Within r2SCAN, trigonal AgGaO₂ in P3m1 is found to have a density of states within about 0.4 eV of the Fermi energy of 0.123 states/eV per atom. Within PBE, hexagonal Li₂CuAgF₄ in P6̄m2 (1 + 1 superlattice) is found to have a density of states within about 0.4 eV of the Fermi energy of 0.265 states/eV per atom. hexagonal TiVMo₂N₄ in P6̄m2 (2 + 2 superlattice) was studied in PBEsol, where its density of states within about 0.4 eV of the Fermi energy equals 0.377 states/eV per atom. Within PBEsol, monoclinic In₂Al₂P₂BiSb in Pc (2 + 2 superlattice) is found to have a density of states within about 0.4 eV of the Fermi energy of 0.206 states/eV per atom.